First-principles data

formula  theory  interface energy [J/m^2]
MoAl5/germanium (100) Schottky contact  r2SCAN  1.15
IrTe2 on AlGaN2(0001)  r2SCAN  1.37
Pd3B on Ga2AsSb(110)  r2SCAN  -0.09
Nb3Ir/β-Ga2O3 (001) Schottky contact  r2SCAN  1.53
zirconium/zinc oxide (10-10) Schottky contact  r2SCAN  -6.66
Hf2Au/β-Ga2O3 (100) Schottky contact  r2SCAN  -3.68
Ni2Ga3/germanium (111) Schottky contact  r2SCAN  0.67
Ti2Ga/InAlP2 (001) Schottky contact  r2SCAN  -0.03